Computed values

SrCa2Pd3O6 in Cmmm, no. 65 | DFT (PBEsol) (remark: doubtful: it includes the strain energy of another functional's geometry) | formation energy per atom: -1.7 eV/atom
Sc2TlBi3 in P-6m2 | DFT (PBEsol) (remark: doubtful: it includes the strain energy of another functional's geometry) | formation energy per atom: -0.3 eV/atom
ordered Zr0.5Hf0.5Si in Pmmm, no. 47 | r2SCAN meta-GGA | formation energy per atom: -0.5 eV/atom
ordered Zr0.5Ti0.5S2 in P3m1, no. 156 | DFT (PBE) (remark: doubtful: it includes the strain energy of another functional's geometry) | formation energy per atom: -1.4 eV/atom
TaMo2ReS8 in P-6m2, no. 187 | revPBE (remark: doubtful: it includes the strain energy of another functional's geometry) | formation energy per atom: -0.6 eV/atom
PtGeSeTe in P4/mmm | DFT (PBEsol) | formation energy per atom: -0.1 eV/atom
Ba2ScTaO6 in P4/mmm, no. 123 | AM05 | formation energy per atom: -3.4 eV/atom
Y3Ag2HgMg3 in Amm2, no. 38 | PET-OMAD-S (machine-learned potential) | formation energy per atom: -0.2 eV/atom